Computed values

- tantalum phosphide (TaP) in I4₁md, (110) surface plane, 4.7 Å thick layer: r2SCAN surface energy γ 2.12 J m-2